Simulation summary

We ran HSE on Ti₂Ta₂NbWCo₂ in #115 (2 + 2 superlattice) and found that its density of electronic states g(E) within roughly 0.4 eV on either side of the Fermi level is 0.461 states/eV per atom.
We ran GGA-PBEsol on Ta₂Nb₂Mn₃Fe in #25 (4 + 4 superlattice) and found that its density of electronic states g(E) within roughly 0.4 eV on either side of the Fermi level is 0.656 states/eV per atom and its spin polarization P close to the Fermi level is 24.21 %.
When BaGa₃Al in #107 is calculated with vdW-DF, the density of electronic states g(E) within roughly 0.4 eV on either side of the Fermi level is 0.291 states/eV per atom.
We ran DFT-LDA on gamma-MoC in P-6m2 and found that its density of electronic states g(E) within roughly 0.4 eV on either side of the Fermi level is 0.237 states/eV per atom.